First-principles data

r²SCAN gives Nb2 Pd1 Pt6 (space group C2/m) a plasma frequency of 3.15 eV, a rms Fermi velocity of 3.42 ×10⁵ m/s, a resistivity times mean free path of 18.2 ×10⁻¹⁶ Ω m², a lowest plasma frequency of 2.91 eV, a highest plasma frequency of 3.36 eV and a resistivity times mean free path along best axis of 15.2 ×10⁻¹⁶ Ω m². r²SCAN predicts that Ca3 Cu1 Zn8 (space group R3m) has a plasma frequency of 4.63 eV, a rms Fermi velocity of 6.19 ×10⁵ m/s, a resistivity times mean free path of 15.1 ×10⁻¹⁶ Ω m², a lowest plasma frequency of 4.60 eV, a highest plasma frequency of 4.68 eV and a resistivity times mean free path along best axis of 15.1 ×10⁻¹⁶ Ω m². r2SCAN+rVV10 gives La4 Sb3 Te1 (space group P2/c) a plasma frequency of 3.12 eV, a rms Fermi velocity of 6.62 ×10⁵ m/s, a resistivity times mean free path of 34.1 ×10⁻¹⁶ Ω m², a lowest plasma frequency of 3.01 eV, a highest plasma frequency of 3.18 eV and a resistivity times mean free path along best axis of 32.9 ×10⁻¹⁶ Ω m². r2SCAN+rVV10 gives Ga1 S3 Te4 Y8 (space group R-3m) a plasma frequency of 2.44 eV, a rms Fermi velocity of 4.83 ×10⁵ m/s, a resistivity times mean free path of 42.9 ×10⁻¹⁶ Ω m², a lowest plasma frequency of 1.54 eV, a highest plasma frequency of 2.79 eV and a resistivity times mean free path along best axis of 33.8 ×10⁻¹⁶ Ω m².